First-principles data

| compound | symmetry | functional | remark | result | lab value |
|---|---|---|---|---|---|
| GeSi2As3 | #12 | r2SCAN+rVV10 | - | highest phonon frequency ω_max 508 1/cm; phonon band center 230 1/cm; T_D derived from the average phonon frequency 441 K; maximum phonon gap 74 1/cm; E_ZPE 42.8 meV per atom; specific heat c_v at 298 K 0.374 J g⁻¹ K⁻¹ | - |
| Na3AuO2 | P42/mnm | r²SCAN | - | highest phonon frequency ω_max 619 1/cm; highest longitudinal-optic mode frequency at the Brillouin zone centre 619 1/cm; phonon band center 240 1/cm; T_D derived from the average phonon frequency 461 K; maximum phonon gap 117 1/cm; E_ZPE 44.7 meV per atom | - |
| Ba3Cu3Sc4O12 | I4/mcm | r²SCAN | - | highest phonon frequency ω_max 713 1/cm; phonon band center 304 1/cm; T_D derived from the average phonon frequency 583 K; maximum phonon gap 14 1/cm; E_ZPE 56.5 meV per atom; specific heat c_v at 298 K 0.459 J g⁻¹ K⁻¹ | - |
| AgZnAsO4 | I-4 | r²SCAN | - | highest phonon frequency ω_max 865 1/cm; highest longitudinal-optic mode frequency at the Brillouin zone centre 865 1/cm; phonon band center 340 1/cm; T_D derived from the average phonon frequency 653 K; maximum phonon gap 280 1/cm; E_ZPE 63.3 meV per atom | - |
| PbB5O7F3 | Cmc21 | r²SCAN | - | highest phonon frequency ω_max 1499 1/cm; highest longitudinal-optic mode frequency at the Brillouin zone centre 1479 1/cm; phonon band center 606 1/cm; T_D derived from the average phonon frequency 1162 K; maximum phonon gap 89 1/cm; E_ZPE 112.7 meV per atom | - |
| rokühnite (FeCl2·2H2O) | - | r2SCAN+U+rVV10 | has imaginary modes | highest phonon frequency ω_max 3644 1/cm; highest longitudinal-optic mode frequency at the Brillouin zone centre 3644 1/cm | - |
| Zn12Y | #139 | r²SCAN | - | highest phonon frequency ω_max 282 1/cm; phonon band center 137 1/cm; T_D derived from the average phonon frequency 262 K; maximum phonon gap 0 1/cm; E_ZPE 25.4 meV per atom; specific heat c_v at 298 K 0.356 J g⁻¹ K⁻¹ | - |
| double perovskite TaLuBa2O6 | - | r²SCAN | has imaginary modes | highest phonon frequency ω_max 825 1/cm | - |
| Dy2Na2B2TeO10 | #14 | r²SCAN | - | highest phonon frequency ω_max 1469 1/cm; highest longitudinal-optic mode frequency at the Brillouin zone centre 1465 1/cm; phonon band center 440 1/cm; T_D derived from the average phonon frequency 845 K; maximum phonon gap 212 1/cm; E_ZPE 81.9 meV per atom | - |
| Cu2YSi2 | #139 | r²SCAN | - | highest phonon frequency ω_max 448 1/cm; phonon band center 219 1/cm; T_D derived from the average phonon frequency 419 K; maximum phonon gap 104 1/cm; E_ZPE 40.7 meV per atom; specific heat c_v at 298 K 0.412 J g⁻¹ K⁻¹ | - |
| Pd2GeO6 | #12 | r2SCAN+rVV10 | - | highest phonon frequency ω_max 664 1/cm; highest longitudinal-optic mode frequency at the Brillouin zone centre 664 1/cm; phonon band center 429 1/cm; T_D derived from the average phonon frequency 823 K; maximum phonon gap 24 1/cm; E_ZPE 79.8 meV per atom | - |
| PbAlO4B | #62 | r²SCAN | - | highest phonon frequency ω_max 1362 1/cm; highest longitudinal-optic mode frequency at the Brillouin zone centre 1362 1/cm; phonon band center 496 1/cm; T_D derived from the average phonon frequency 952 K; maximum phonon gap 269 1/cm; E_ZPE 92.3 meV per atom | - |
| Zr6C3N2 | #12 | r²SCAN | - | highest phonon frequency ω_max 640 1/cm; phonon band center 346 1/cm; T_D derived from the average phonon frequency 664 K; maximum phonon gap 131 1/cm; E_ZPE 64.3 meV per atom; specific heat c_v at 298 K 0.350 J g⁻¹ K⁻¹ | - |
| SnV2O6 | C2/m | r²SCAN | has imaginary modes; may be too low, without LO-TO splitting | highest phonon frequency ω_max 769 1/cm | - |
| AlScZnO4 | #74 | r²SCAN | - | highest phonon frequency ω_max 753 1/cm; highest longitudinal-optic mode frequency at the Brillouin zone centre 753 1/cm; phonon band center 397 1/cm; T_D derived from the average phonon frequency 761 K; maximum phonon gap 0 1/cm; E_ZPE 73.7 meV per atom | - |
| PdMg2F8 | #12 | r²SCAN | - | highest phonon frequency ω_max 689 1/cm; highest longitudinal-optic mode frequency at the Brillouin zone centre 688 1/cm; phonon band center 323 1/cm; T_D derived from the average phonon frequency 620 K; maximum phonon gap 56 1/cm; E_ZPE 60.1 meV per atom | - |
| ZnCu2SiSe2S2 | #5 | r²SCAN | - | highest phonon frequency ω_max 501 1/cm; highest longitudinal-optic mode frequency at the Brillouin zone centre 501 1/cm; phonon band center 205 1/cm; T_D derived from the average phonon frequency 393 K; maximum phonon gap 87 1/cm; E_ZPE 38.1 meV per atom | - |
| CeLa2Cs2S6 | #12 | r2SCAN+rVV10 | - | highest phonon frequency ω_max 292 1/cm; highest longitudinal-optic mode frequency at the Brillouin zone centre 292 1/cm; phonon band center 151 1/cm; T_D derived from the average phonon frequency 289 K; maximum phonon gap 28 1/cm; E_ZPE 28.0 meV per atom | - |
| Y2GeO5 | #15 | r²SCAN | - | highest phonon frequency ω_max 859 1/cm; highest longitudinal-optic mode frequency at the Brillouin zone centre 858 1/cm; phonon band center 358 1/cm; T_D derived from the average phonon frequency 686 K; maximum phonon gap 89 1/cm; E_ZPE 66.5 meV per atom | - |
| C4H8BNaO4 | #15 | r2SCAN+rVV10 | - | highest phonon frequency ω_max 3079 1/cm; phonon band center 1115 1/cm; T_D derived from the average phonon frequency 2139 K; maximum phonon gap 1455 1/cm; E_ZPE 207.3 meV per atom; specific heat c_v at 298 K 1.09 J g⁻¹ K⁻¹ | - |
| α-NaSbS2 | - | r²SCAN | - | highest phonon frequency ω_max 343 1/cm; highest longitudinal-optic mode frequency at the Brillouin zone centre 342 1/cm; phonon band center 164 1/cm; T_D derived from the average phonon frequency 315 K; maximum phonon gap 8 1/cm; E_ZPE 30.5 meV per atom | - |
| ThWO7Te | #14 | r²SCAN | - | highest phonon frequency ω_max 992 1/cm; highest longitudinal-optic mode frequency at the Brillouin zone centre 919 1/cm; phonon band center 359 1/cm; T_D derived from the average phonon frequency 688 K; maximum phonon gap 36 1/cm; E_ZPE 66.7 meV per atom | - |
| SnPtSe | #198 | r²SCAN | - | highest phonon frequency ω_max 213 1/cm; phonon band center 149 1/cm; T_D derived from the average phonon frequency 285 K; maximum phonon gap 8 1/cm; E_ZPE 27.6 meV per atom; specific heat c_v at 298 K 0.182 J g⁻¹ K⁻¹ | - |
| Bi2EuO4I | #123 | r²SCAN | - | highest phonon frequency ω_max 548 1/cm; phonon band center 238 1/cm; T_D derived from the average phonon frequency 456 K; maximum phonon gap 25 1/cm; E_ZPE 44.2 meV per atom; specific heat c_v at 298 K 0.228 J g⁻¹ K⁻¹ | - |
| Au2O3 | #43 | r²SCAN | - | highest phonon frequency ω_max 657 1/cm; highest longitudinal-optic mode frequency at the Brillouin zone centre 657 1/cm; phonon band center 353 1/cm; T_D derived from the average phonon frequency 677 K; maximum phonon gap 126 1/cm; E_ZPE 65.6 meV per atom | - |
| CuRb2Br2Cl2 | #64 | r2SCAN+rVV10 | - | highest phonon frequency ω_max 314 1/cm; highest longitudinal-optic mode frequency at the Brillouin zone centre 314 1/cm; phonon band center 114 1/cm; T_D derived from the average phonon frequency 218 K; maximum phonon gap 39 1/cm; E_ZPE 21.1 meV per atom | - |
| RbInS2 | I4/mcm | r2SCAN+rVV10 | - | highest phonon frequency ω_max 340 1/cm; phonon band center 164 1/cm; T_D derived from the average phonon frequency 315 K; maximum phonon gap 62 1/cm; E_ZPE 30.5 meV per atom; specific heat c_v at 298 K 0.353 J g⁻¹ K⁻¹ | - |
| Ba2CaB2O6 | #166 | r²SCAN | - | highest phonon frequency ω_max 1333 1/cm; highest longitudinal-optic mode frequency at the Brillouin zone centre 1333 1/cm; phonon band center 442 1/cm; T_D derived from the average phonon frequency 849 K; maximum phonon gap 267 1/cm; E_ZPE 82.3 meV per atom | - |
| MgO | - | r²SCAN | - | highest phonon frequency ω_max 719 1/cm; highest longitudinal-optic mode frequency at the Brillouin zone centre 719 1/cm; phonon band center 402 1/cm; T_D derived from the average phonon frequency 771 K; maximum phonon gap 0 1/cm; E_ZPE 74.8 meV per atom | zone-centre LO phonon 725 cm⁻¹ (cubic), Debye temperature 946 K (limit as T approaches 0 K) |
| emplectite CuBiS2 | - | r2SCAN+rVV10 | - | highest phonon frequency ω_max 329 1/cm; phonon band center 167 1/cm; T_D derived from the average phonon frequency 321 K; maximum phonon gap 26 1/cm; E_ZPE 31.1 meV per atom; specific heat c_v at 298 K 0.277 J g⁻¹ K⁻¹ | - |
| CrCa3N3 | #63 | r²SCAN | - | highest phonon frequency ω_max 827 1/cm; highest longitudinal-optic mode frequency at the Brillouin zone centre 820 1/cm; phonon band center 320 1/cm; T_D derived from the average phonon frequency 614 K; maximum phonon gap 135 1/cm; E_ZPE 59.5 meV per atom | - |
| CsV3O8 | P21/m | r²SCAN | - | highest phonon frequency ω_max 1066 1/cm; highest longitudinal-optic mode frequency at the Brillouin zone centre 1066 1/cm; phonon band center 394 1/cm; T_D derived from the average phonon frequency 756 K; maximum phonon gap 163 1/cm; E_ZPE 73.3 meV per atom | - |